DFT results

## CsRbOs4O12 (space group I-4m2), neutral O vacancy (site 2 of 2), 36-atom cell
DFT-r2SCAN results
N(E) within ~0.4 eV of E$_{F}$: 0.517 states/eV per atom

## NbV3O8 (space group C2/m), Ta substituting for Nb, 1 in 4
DFT-r2SCAN results
N(E) within ~0.4 eV of E$_{F}$: 0.387 states/eV per atom
spin polarization P close to the Fermi level: 99.82 %
net spin magnetic moment per cell: 16 μB
largest single-site spin moment (m$_{max}$): 1.115 μB

## TaAlB$_{4}$ (space group Pmmm, #47), neutral boron-site vacancy (VB) (site 1 of 2), 24 atoms/cell
DFT-PBEsol results
N(E) within ~0.4 eV of E$_{F}$: 0.146 states/eV per atom

## C15 YIr2 (space group Fd-3m), neutral Ir vacancy, 24-atom cell
LDA (VWN) results
N(E) within ~0.4 eV of E$_{F}$: 0.736 states/eV per atom